Simulation summary

With r2SCAN+D3(BJ), we obtain for ZnPd₅(101̄0) (P6̄2m) (4.1 Å thick layer) a density of states N(E) averaged over approximately E_F ± 0.2 eV of 1.683 states/eV per atom.
With BEEF-vdW, we obtain for the (10-11) surface of corundum-type V2O3 (R-3c) (6.0 Å film) a density of states N(E) averaged over approximately E_F ± 0.2 eV of 0.391 states/eV per atom, a spin polarization ratio near the Fermi energy of 99.78 % and a largest on-site spin moment of 2.132 μB.
With PBEsol, we obtain for the (110) surface of RuPt2Ni2Al5 (P4mm) (8.5 Å film) a density of states N(E) averaged over approximately E_F ± 0.2 eV of 0.461 states/eV per atom.
Calculations on a nanosheet of NiSe (R3̄m) (2-layer) with HSE06+D3(BJ) yield a density of states N(E) averaged over approximately E_F ± 0.2 eV of 0.549 states/eV per atom.